Computed values

* ordered Sn₀.₅₆₂₅Si₀.₄₃₇₅ [P3m1], -1.5% biaxial strain in the (0001) plane: DFT (r2SCAN) volume 27.4 Å³/atom
* AuYOS [Cmme], on the lattice of LaAuOS: GW (G0W0 from HSE06) calculated band gap 1.17 eV
* C₆H₁₈BGaO [P2₁/c]: optB88-vdW (remark: doubtful: the cell isn't fully relaxed) hole mass (harmonic mean over directions) 4.217 m_e
* SnTiS2Se2 [P-1]: r²SCAN+D3(BJ) calculated band gap 0.00 eV
* CuPt₆Fe [P4/mmm]: DFT (r2SCAN) density of states within about 0.2 eV of the Fermi level 0.766 states/eV per atom, spin polarisation near the Fermi level -6.04 %, largest spin moment on one atom 3.558 μB, orbital moment of the most magnetic element 0.064 μB
* NiC2N2SeS [Cm], spins up-up-down: hybrid DFT (HSE06) magnetic moment 0.10 μB/atom
* Mg2La3In [Cmmm]: DFT (r2SCAN) formation energy -0.32 eV/atom
* C₁₇H₁₀FN₃O₂ [P1̄]: GW (G0W0 from r²SCAN) calculated smallest direct gap 4.139 eV
* BiTi₂Sc₂Sb [I4mm]: hybrid DFT (HSE06) density of states within about 0.4 eV of the Fermi level 0.843 states/eV per atom
* AlSc₄AgSe₈ [P4̄2m]: hybrid DFT (HSE06) (remark: doubtful: it includes the strain energy of another functional's geometry) formation energy -1.37 eV/atom
* Ta2WGe2 [P4/mbm], +3% biaxial strain in the (001) plane, other dimensions held: r²SCAN+SOC density of states within about 0.2 eV of the Fermi level 0.543 states/eV per atom, energy relative to the unstrained cell 42.00 meV/atom, mean in-plane stress, positive in tension 12.97 GPa
* Sn₂CoNiSr [P4/nmm], +1% biaxial strain in the (001) plane, other dimensions held: DFT (r2SCAN) calculated band gap 0.00 eV